First-principles data

| Crystal | System | Theory | Remark | Result |
|---|---|---|---|---|
| a-SiO2 (4.1 OH/nm²) | reaction [C2H3O2]* + Ru(acac)3 → acac* + [C2H3O2]Ru(acac)2 (Ru(acac)3 = tris(acetylacetonato)ruthenium) at a full inhibitor layer of acetic acid (bound by AcOH + OH* → C2H3O2* + H2O; 3.4 per nm²), 1.45 nm² periodic slab model | rev-vdW-DF2//r2SCAN+rVV10 | not checked against measurements; from a constrained structure, not a true saddle; one patch of a glass that a learned potential made; the slab has a lower form | transition-state energy relative to the separated reactants 1.36 eV |
| amorphous phase of InGaZnO4 (270 K/ps quench) | O atom (bonded to 2 In and 1 Ga; to 3 In without the defect; 3.06 Å from the defect) at an O vacancy holding one H (charge -1; as H on metal; the missing O was bonded to 2 In, 1 Ga and 1 Zn; nearest metals Ga at 1.8 Å, Zn at 1.9 Å, In at 2.3 Å, In at 3.5 Å and In at 3.6 Å) | r2SCAN | not checked against measurements; a learned potential made the glass; metals trap two of the electrons, and in HSE06 such forms are almost never as stable as charge +1; includes a lasting rearrangement of the glass; without the cell's charged background, about 0.2 eV higher per unit of positive charge; with the core hole its sign may differ | initial-state contribution to the O 1s binding energy shift from the average over O atoms in the defect-free film -0.57 eV; O 1s binding energy shift without final-state effects, relative to the same atom in the absence of the defect -0.17 eV |
| C6H5C2H5 adlayer on Ru(10-11) | 0.93 nm² cell, PhEt: ethylbenzene | rev-vdW-DF2 | not checked against measurements | adsorption energy per adsorbate averaged over the adlayer, 1.1 per square nanometre, negative if bound -2.81 eV; adsorption energy per adsorbate averaged over the adlayer, 2.2 per square nanometre, negative if bound -2.36 eV; adsorption energy per adsorbate averaged over the adlayer, 3.2 per square nanometre, negative if bound -1.58 eV |
| H-covered Si(001)-2×1 | reaction SnCl4(g) + H* → SnCl3* + HCl(g) (exchange with a surface group; the two bonds swap partners) at a surface Si atom, 2.36 nm² simulation cell | ωB97M-V//r2SCAN+rVV10 | not checked against measurements | E_ads of the unreacted molecule (negative = bound) -0.49 eV |